Computed values

formula, space group, case, theory, remark, result
adsorbed layer of SiCl on Si-terminated CoSi2(111), -, 1.12 nm² of surface per periodic cell, rev-vdW-DF2, -, work function (0.9 per nm²) 5.21 eV; mean Bader charge per adsorbate (0.9 per nm²) 0.12 e; work function (5.4 per nm²) 4.97 eV; mean Bader charge per adsorbate (5.4 per nm²) 0.04 e; work function (8.1 per nm²) 4.85 eV; mean Bader charge per adsorbate (8.1 per nm²) 0.05 e
coherently strained Co on Nb(110), -, 3 monolayers, r2SCAN+rVV10, -, work function 4.20 eV; shortest distance from the first layer to substrate Nb 2.57 Å; Bader charge per atom of the first layer -0.32 e; magnitude of the top layer's Hirshfeld spin moment per atom 2.12 μB; top layer's d-band centre relative to the Fermi level -1.88 eV
an adlayer of atomic C on Ru(10-11), -, 0.93 nm² cell, rev-vdW-DF2, lies above a mixture of thinner and denser layers in rev-vdW-DF2, work function (9.7 per nm²) 5.83 eV; mean Bader charge per adsorbate (9.7 per nm²) -0.60 e
coherently strained Zr on W(100), -, 2 monolayers, r2SCAN+rVV10, the slab's magnetism may be an artefact, work function 4.10 eV; shortest distance from the first layer to substrate W 2.91 Å; Bader charge per atom of the first layer 0.90 e; magnitude of the top layer's Hirshfeld spin moment per atom 0.61 μB; top layer's d-band centre relative to the Fermi level 1.57 eV
adsorbed layer of CN on Al-terminated RuAl(100), -, 1.07 nm² of surface per periodic cell, rev-vdW-DF2, the surface itself rearranges, work function (9.3 per nm²) 6.80 eV; mean Bader charge per adsorbate (9.3 per nm²) -1.07 e
bare TiN(100) slab, -, "full inhibitor layer of hexafluoroacetylacetone (enol) (bound by Hhfac → C5HO2F6* + ½ H2), supercell area 1.78 nm², surface density 2.8 molecules per nm²", r2SCAN+rVV10, the full layer is bonded otherwise than a lone molecule, work function 4.63 eV
Rh, "Fm-3m, #225", "suspended (111)-oriented film, 1.1 nm in thickness,, 5 atomic layers thick, top surface covered by an ordered fluorine overlayer at 8 atoms nm⁻²", PBEsol on rescaled r2SCAN geometries, this method missed its lab check on elements' work functions, work function (mean of the top and bottom faces) 5.95 eV
coherently strained Ni on Pd(111), -, 1-monolayer film, r2SCAN+rVV10, the slab's magnetism may be an artefact, work function 5.15 eV; shortest distance from the first layer to substrate Pd 2.55 Å; Bader charge per atom of the first layer 0.15 e; magnitude of the top layer's Hirshfeld spin moment per atom 0.94 μB; top layer's d-band centre relative to the Fermi level -1.50 eV